Calculated properties

Task: estimate the MS1 result for Sc3AlN4 [Cmmm].
Answer: V/N 11 Å3/atom